We ran r2SCAN meta-GGA on Tl3MnCr2S6 (C2/m) and found that its net magnetization is 0.47 T and its spin polarisation P(EF) is 96 %.
When Na2UPu2Se6 (C2/m) is calculated with r2SCAN+rVV10, the net magnetization is 0.45 T.
When UHfS4 (Imma) is calculated with r2SCAN+rVV10, the net magnetization is 0.15 T and the spin polarisation P(EF) is 100 %.
When BaMoCl6 (R-3) is calculated with r2SCAN+U+rVV10, the net magnetization is 0.10 T.
When C12H12Cl4N2O2Pu (P-1) is calculated with r2SCAN+rVV10, the net magnetization is 0.058 T.
We ran r2SCAN meta-GGA on NaLi3Rh2O6 (C2/m) and found that its net magnetization is 0.20 T and its spin polarisation P(EF) is -100 %.
We ran r2SCAN meta-GGA on Na3CdIn2O6 (C2/m) and found that its net magnetization is 0.078 T and its spin polarisation P(EF) is -100 %.
When CsAgNpSe3 (Cmcm) is calculated with r2SCAN+rVV10, the net magnetization is 0.20 T.
When Sc6NiGe2 (P-62m) is calculated with r2SCAN meta-GGA, the net magnetization is 0.20 T and the spin polarisation P(EF) is 72 %.
We ran r2SCAN meta-GGA on CaScSn (P4/nmm) and found that its net magnetization is 0.14 T and its spin polarisation P(EF) is 96 %.
When La4CoPd (C2/c) is calculated with r2SCAN meta-GGA, the net magnetization is 0.015 T and the spin polarisation P(EF) is 2 %.
We ran r2SCAN+U on FeTcF6 (P-1) and found that its net magnetization is 0.11 T.
We ran r2SCAN meta-GGA on CaScIrO6 (P-31c) and found that its net magnetization is 0.20 T and its spin polarisation P(EF) is 100 %.
We ran r2SCAN meta-GGA on MnCo3Pt4 (Pmma) and found that its net magnetization is 1.18 T and its spin polarisation P(EF) is -25 %.
We ran r2SCAN meta-GGA on La3CoGa3Ge2 (P-62m) and found that its net magnetization is 0.035 T and its spin polarisation P(EF) is 18 %.
We ran r2SCAN meta-GGA on RbUPuO6 (C2/m) and found that its net magnetization is 0.20 T.
We ran r2SCAN meta-GGA on Ni2Pd5 (C2/c) and found that its net magnetization is 0.42 T and its spin polarisation P(EF) is -64 %.
We ran r2SCAN meta-GGA on TaV2Ge6 (C222) and found that its net magnetization is 0.074 T and its spin polarisation P(EF) is 12 %.
We ran r2SCAN meta-GGA on BaCuPuS3 (Cmcm) and found that its net magnetization is 0.40 T.
We ran r2SCAN+U on TiVO4 (Cm) and found that its net magnetization is 0.17 T.
We ran r2SCAN+rVV10 on Na2CeBiSe4 (P2/m) and found that its net magnetization is 0.054 T.
We ran r2SCAN meta-GGA on Ca2UPuN4 (P2/m) and found that its net magnetization is 0.57 T and its spin polarisation P(EF) is 100 %.
We ran r2SCAN+rVV10 on InGaPaCl6 (P-31c) and found that its net magnetization is 0.040 T.
We ran r2SCAN meta-GGA on CaAg2PuS4 (I-4m2) and found that its net magnetization is 0.28 T and its spin polarisation P(EF) is 73 %.
When MnWMoO6 (Pc) is calculated with r2SCAN+U, the net magnetization is 0.34 T.
We ran r2SCAN meta-GGA on Ra2AmTaO6 (I4/m) and found that its net magnetization is 0.43 T.
When Mn2CoSn3 (Cmmm) is calculated with r2SCAN meta-GGA, the net magnetization is 0.81 T and the spin polarisation P(EF) is -11 %.
We ran r2SCAN meta-GGA on TlMn2S4 (P2/m) and found that its net magnetization is 0.51 T and its spin polarisation P(EF) is 100 %.
We ran r2SCAN+U on BaLaPuO6 (P-31c) and found that its net magnetization is 0.071 T.
We ran r2SCAN+U on BaVOF4 (Pca2_1) and found that its net magnetization is 0.12 T.
When Y3Cu2Ge3 (Cmcm) is calculated with r2SCAN meta-GGA, the net magnetization is 0.079 T and the spin polarisation P(EF) is 25 %.
We ran r2SCAN meta-GGA on CsTcF6 (R-3m) and found that its net magnetization is 0.16 T.